CrVO4-type ferric phosphate
functional: r²SCAN+U
weak magnetisation μ0M: 8.9 mT